Simulation summary

In4AsP3 in P-43m, interstitial Ag, an ordered alloy, with the pure elements as reservoirs; r2SCAN+rVV10 with HSE06 band edges (remark: a lower state may be missing; not checked against measurements); defect formation energy at mid-gap: 1.17 eV; preferred defect charge q with the electron chemical potential at mid-gap: 1 e
tausonite (strontium titanium trioxide), Pd dopant on a Sr site, using elemental reference phases for the atomic chemical potentials; r2SCAN with HSE06 band edges (remark: not checked against measurements); defect formation energy at mid-gap: 7.58 eV; preferred defect charge q with the electron chemical potential at mid-gap: 0.00 e
magnesium aluminium oxide spinel, Mn dopant on a Mg site, using elemental reference phases for the atomic chemical potentials; r2SCAN with HSE06 band edges (remark: not checked against measurements); defect formation energy at mid-gap: 2.14 eV; preferred defect charge q with the electron chemical potential at mid-gap: 0.00 e
Mg$_3$CdTe$_4$ in No. 215, Sb dopant on a Mg site, ordered alloy, chemical potentials referenced to the elemental phases; r2SCAN+rVV10 with HSE06 band edges (remark: not checked against measurements); defect formation energy at mid-gap: 3.18 eV; preferred defect charge q with the electron chemical potential at mid-gap: 1 e
InAlP$_2$ in No. 115, Ti dopant on an Al site, using elemental reference phases for the atomic chemical potentials; r2SCAN with HSE06 band edges (remark: not checked against measurements); defect formation energy at mid-gap: 0.60 eV; preferred defect charge q with the electron chemical potential at mid-gap: 0.00 e
galena (lead monosulfide), Br dopant on a S site, using elemental reference phases for the atomic chemical potentials; rev-vdW-DF2 with HSE06 band edges (remark: not checked against measurements); defect formation energy at mid-gap: -0.06 eV; preferred defect charge q with the electron chemical potential at mid-gap: 1 e
Al$_4$Sb$_3$As in No. 215, Mg in an interstitial position, ordered alloy, chemical potentials referenced to the elemental phases; HSE (remark: a lower state may be missing; not checked against measurements); defect formation energy at mid-gap: 0.84 eV; preferred defect charge q with the electron chemical potential at mid-gap: 2 e; defect formation energy of the +2 charge state for E$_F$ at the valence band edge: -0.58 eV
ScAl$_7$N$_8$ in No. 8, P in an interstitial position, ordered alloy, chemical potentials referenced to the elemental phases; r2SCAN with HSE06 band edges (remark: a lower state may be missing; not checked against measurements); defect formation energy at mid-gap: 5.79 eV; preferred defect charge q with the electron chemical potential at mid-gap: 0.00 e